{"compound": "LiLu(NO3)4", "space_group": "P1", "method": "HSE06", "total magnetic moment per atom [Bohr magnetons per atom]": 0.00}
{"compound": "Zn4TiO5", "space_group": "Cmc21", "method": "r²SCAN+U", "cell volume per atom [Å^3/atom]": 11.5}
{"compound": "AlScZnMgS5", "space_group": "P3m1", "method": "HSE06", "calculated minimum direct band gap [eV]": 1.87}
{"compound": "aluminum tungsten oxide (AlWO5)", "space_group": "P-1", "method": "r²SCAN+rVV10", "cell volume per atom [Å^3/atom]": 11.1}
{"compound": "Mn3O2(OH)2", "space_group": "I213", "method": "r²SCAN+U", "calculated bandgap [eV]": 1.42}
{"compound": "La2Th2Pu", "space_group": "I4/mmm", "method": "r²SCAN+rVV10", "G [GPa]": 27.7, "elastic modulus [GPa]": 66}
{"compound": "sodium iron chromium sulfide (NaFeCr4S8)", "space_group": "F-43m", "method": "HSE06", "calculated minimum direct band gap [eV]": 1.98}
{"compound": "iridium vanadium oxide (IrV2O5)", "space_group": "Pmn21", "method": "r²SCAN+U", "remark": "the magnetic order is undecided", "largest local moment [μB]": 0.90, "magnetisation μ_0M [T]": 0.29, "magnitude of the spin polarization at the Fermi level [%]": 5, "energy change from FM to the most stable non-FM ordering [meV per magnetic atom]": 0.0}
{"compound": "bismuth iron oxide (BiFe3O6)", "space_group": "P21/c", "method": "r²SCAN+U+rVV10", "largest local moment [μB]": 3.95, "magnetisation μ_0M [T]": 0.00, "energy change from FM to the most stable non-FM ordering [meV per magnetic atom]": -115}
{"compound": "AsF5", "space_group": "I4/m", "system": "(130) surface", "method": "r²SCAN+rVV10", "surface energy γ [J/m^2]": 0.14}
{"compound": "MnGeO3(TeO3)", "space_group": "P3", "method": "r²SCAN+U+rVV10", "largest local moment [μB]": 2.52, "magnetisation μ_0M [T]": 0.00, "energy change from FM to the most stable non-FM ordering [meV per magnetic atom]": -9}
{"compound": "ZrInSbO6", "space_group": "P2", "method": "r²SCAN+rVV10", "theoretical density [g/cm3]": 6.33, "ΔE vs. competing phases [meV per atom]": 44, "crystal binding energy relative to isolated atoms [eV per atom]": 5.59}